First-principles data

## a free-standing (001) film of 6 cation layers cut from monoclinic (P21/c) Hf0.5Zr0.5O2, Hf and Zr in alternate planes, 2×1 cell, bare, doped with 1 Ce for Hf per 53 Å² cell, dopants in the outermost cation layer at the face with the lower vacuum level before doping
PBEsol on r²SCAN+rVV10 geometries results
remark: not checked against measurements
solution energy per Ce, taking up fluorite CeO<sub>2</sub> and giving off monoclinic HfO<sub>2</sub>: -0.305 eV per Ce
dopant-induced change in the vacuum energy difference across the slab (surface with higher E<sub>vac</sub> before doping minus the opposite surface): 0.60 eV